DFT results

NbBO4 (space group #141), (112) face, O-terminated, with O and NbB beneath, from the bulk band edges
functional: hybrid DFT (HSE06)
electron affinity (EA): 4.64 eV

Cd4BeS5 (space group I-4), S vacancy, site 2c at 0 0.5 0.25, in the growth that favours it most
functional: r²SCAN with HSE06 band edges
defect formation energy with EF halfway between the VBM and CBM: 1.20 eV

SrS3 (strontium sulfide) (space group #113), (101) face, S-terminated, with Sr beneath
functional: DFT (r2SCAN)
specific surface energy: 0.38 J/m2

sinoite (Si2ON2), N-site B
functional: hybrid DFT (HSE06)
remark: further charges may be stable
(4+/2+) thermodynamic transition level above the valence band edge: 0.46 eV
(4+/2+) thermodynamic transition level below the conduction band edge: 6.13 eV
(2+/0) thermodynamic transition level above the valence band edge: 0.66 eV
(2+/0) thermodynamic transition level below the conduction band edge: 5.92 eV
(0/−) thermodynamic transition level above the valence band edge: 3.18 eV
(0/−) thermodynamic transition level below the conduction band edge: 3.40 eV